{"compound": "decomposition of chemisorbed or physisorbed Al(C₂H₅)Br to surface-bound Al(C₂H₅) and Br on Al/Sc-terminated Al₃Sc(111)", "method": "rev-vdW-DF2", "Al-Br bond length in the transition state (breaking bond) [Å]": 3.30, "ν_imag of the transition state (magnitude, slab frozen) [1/cm]": 27, "q_Bader(ads) at the TS [e]": -0.38, "ΔZPE‡ (forward) [eV]": -0.01}
{"compound": "AlBrI* dissociation to AlI* + Br* on the (110) face of the γ phase of TiAl, Al-terminated", "method": "rev-vdW-DF2", "Al-Br bond length in the transition state (breaking bond) [Å]": 3.30, "ν_imag of the transition state (magnitude, slab frozen) [1/cm]": 41, "q_Bader(ads) at the TS [e]": -1.03, "ΔZPE‡ (forward) [eV]": -0.01}
{"compound": "the reaction Al(C2H5)Br* → Al(C2H5)* + Br* on Al-terminated Al3Ti(110)", "method": "rev-vdW-DF2", "Al-Br bond length in the transition state (breaking bond) [Å]": 3.25, "ν_imag of the transition state (magnitude, slab frozen) [1/cm]": 37, "q_Bader(ads) at the TS [e]": -0.74, "ΔZPE‡ (forward) [eV]": 0.00}
{"compound": "splitting of chemisorbed AlBr₂I into adsorbed AlBrI and a bromine adatom on Al-terminated Al₃Ta(110)", "method": "rev-vdW-DF2", "Al-Br bond length in the transition state (breaking bond) [Å]": 4.87, "ν_imag of the transition state (magnitude, slab frozen) [1/cm]": 13, "q_Bader(ads) at the TS [e]": -1.17, "ΔZPE‡ (forward) [eV]": -0.01}